Computed values

compound & space group & system & functional & remark & result & measured \\
\hline
BaNdGaO4 & P212121, No. 19 & Ga_Nd & r²SCAN with HSE06 band edges & 4f levels left out & transition level above valence band (0/-1) 3.66 eV; transition level below conduction band (0/-1) 1.81 eV; transition level above valence band (-1/-2) 3.66 eV; transition level below conduction band (-1/-2) 1.81 eV & - \\
Ti4RhIr & P4/mmm & - & DFT-r2SCAN & - & field gradient Vzz (Ir) -10.8 ×10²¹ V/m²; field gradient's asymmetry (Ir) 0.00; quadrupole coupling size (Ir) 212 MHz; highest NQR line (Ir) 106 MHz & - \\
Ba5Ge2Bi & I4/mcm & - & DFT-r2SCAN & - & volume 40.2 Å³/atom & - \\
BaIrSi & P4/nmm, No. 129 & - & r²SCAN+rVV10 & - & nearest neighbours (Ir–Si) 2.38 Å; nearest neighbours (Ba–Si) 3.35 Å & - \\
SrPtAs & P63/mmc, No. 194 & - & DFT-r2SCAN & - & daylight through a 10 nm film 50 % & - \\
AuNbS2 & P-6m2, No. 187 & - & DFT-r2SCAN & - & field gradient Vzz (Au) -41.1 ×10²¹ V/m²; field gradient's asymmetry (Au) 0.00; quadrupole coupling size (Au) 544 MHz; highest NQR line (Au) 272 MHz & - \\
Sc8IrAl2 & Immm, No. 71 & - & DFT-r2SCAN & - & field gradient Vzz (Ir) -28.8 ×10²¹ V/m²; field gradient's asymmetry (Ir) 0.33; quadrupole coupling size (Ir) 568 MHz; highest NQR line (Ir) 289 MHz & - \\
Mn2N & Cmcm, No. 63 & - & DFT-r2SCAN & - & largest spin moment within a sphere 3.22 μB & Mn2N (ξ-Fe2N type, Pbcn): ordered moment = 1.4 μB (for Mn, 230 K, neutron diffraction) \\
IrO(Se2O5)(SeO3) & Cc, No. 9 & - & r²SCAN+rVV10 & - & field gradient Vzz (Ir) -16.9 ×10²¹ V/m²; field gradient's asymmetry (Ir) 0.66; quadrupole coupling size (Ir) 334 MHz; highest NQR line (Ir) 179 MHz & - \\
BaRhSi & P4/nmm, No. 129 & - & r²SCAN+rVV10 & - & field gradient Vzz (Ba) -8.26 ×10²¹ V/m²; quadrupole coupling size (Ba) 47.1 MHz; highest NQR line (Ba) 23.6 MHz; field gradient Vzz (Rh) 1.54 ×10²¹ V/m²; field gradient Vzz (Si) -0.13 ×10²¹ V/m² & - \\
Y3Au3Bi4 & I-43d, No. 220 & Fe_Y & DFT-HSE06 & further charges may be stable & transition level above valence band (-1/-2) 0.69 eV; transition level below conduction band (-1/-2) 0.05 eV & - \\
BaMoF6 & R-3 & - & r²SCAN+U & - & energy above hull 66 meV/atom & - \\
MnRuAl12 & Amm2, No. 38 & - & DFT-r2SCAN & metallic, and in good metals electrons carry most of the heat & transverse sound speed 4.26 km/s; mean sound speed 4.72 km/s; Debye temperature 566 K; minimum lattice thermal conductivity 1.4 W/(m K) & - \\
Cu2AuZn & P4/mmm, No. 123 & - & DFT-r2SCAN & - & field gradient Vzz (Au) -6.76 ×10²¹ V/m²; field gradient's asymmetry (Au) 0.00 & - \\
Sc3CoIr2 & Cmmm & - & r²SCAN + SOC & - & orbital moments (spins along a, Co) 0.039 μB; orbital moments (spins along b, Co) 0.040 μB & - \\
SnSe/BiBrTe van der Waals heterostructure & - & - & HSE06 with a spin-orbit shift & unreliable, as it has next to no gap & computed lower sheet's gap 1.226 eV; computed upper sheet's gap 1.510 eV & - \\